First-principles data

| crystal | symmetry | theory | modulus of rigidity [GPa] | Young modulus [GPa] | Poisson ratio | volumetric mass density [g/cm³] | hydrostatic bulk modulus [GPa] | universal elastic anisotropy (AU) |
|---|---|---|---|---|---|---|---|---|
| C3H5CuN4S | P21/c, no. 14 | r²SCAN+rVV10 | 11.5 | 29.1 | 0.27 | 2.26 | 19.0 | 1.7 |